Simulation summary

- interstitial hydrogen near the interface between amorphous HfO₂ and the underlying amorphous Al₂O₃, 2.7 Å deep in the amorphous HfO₂ measured from interface #1, number of bonds: 1 to O for charge +1 e, 2 to Hf for charge -1 e: hybrid DFT (HSE06) (remark: one site in one model; a metastable level; includes a wider rearrangement of the stack; the H stays a proton, with its electrons on the stack's own atoms; its depth differs with its charge; this method missed its lab check; includes rebonding) energy of the vertical 0 → +1 charge transition level measured from the valence band edge of amorphous HfO₂ 3.40 eV, energy gained by relaxing the defect in charge state +1 from the geometry of charge state 0 1.64 eV, mass-weighted distortion ΔQ (+1/0) 15.8 amu^½ Å